SeSnSrTe (Pmm2) by r2SCAN+rVV10 => calculated minimum direct band gap with spin-orbit coupling 0.54 eV
GaK2NaO3 (Cmme) by r²SCAN => elastic stiffness constant C11 120 GPa, elastic stiffness constant C12 30.3 GPa, elastic stiffness constant C13 49.9 GPa, elastic stiffness constant C22 99.4 GPa, elastic stiffness constant C23 36.7 GPa, elastic stiffness constant C33 117 GPa
InK2Se4Tl (I-4) by r2SCAN+rVV10 shifted to the HSE06 gap => static refractive index n(0) 2.39, clamped-ion dielectric permittivity ε(∞) 5.73, refractive index at a wavelength of 589 nm 2.71, birefringence Δn at long wavelengths 0.209, birefringence at 589 nm 0.233, direct absorption onset at α = 1 μm⁻¹ 1.76 eV
Al2Cu3Mg2 (R-3m) by r²SCAN => ⟨V_Bader⟩(Mg) 7.2 Å3, ⟨V_Bader⟩(Cu) 24.4 Å3, ⟨V_Bader⟩(Al) 10.6 Å3